Simulation summary

compound; case; method; remark; result
Q³ α-cristobalite SiO2(101) surface (4.9 SiOH nm⁻²); "band of the bend of OH bonded to Si (mixed with the Si-O stretch of OH bonded to Si; motion of the slab's own bonds; 4 modes per cell) at the reacting site after the step O-H* + SiMe3Cl → O-SiMe2Cl* + CH4, lateral cell size 1.6 nm²"; r²SCAN+rVV10; "not checked against measurements; the product may have lower forms"; absolute IR intensity A per cell (E-field perpendicular to the surface) 320 km/mol
m-hafnia; Mg_Hf-W_Hf, charge +1, spin 1/2, about C1 symmetry, nucleus: O with 3 Hf at 2.03 to 2.14 Å, 2.79 Å from the atom with the most spin; DD-PBE0 on HSE06 geometries; this charge is never the stable one; "¹⁷O Fermi contact term -6.93 MHz; electron–nuclear dipolar coupling constant T for ¹⁷O (A∥ = A_iso + 2T) -7.06 MHz; quadrupolar coupling constant χ of oxygen-17 -1.16 MHz; spin-up minus spin-down electron count in the atom's Voronoi cell 0.039 electrons"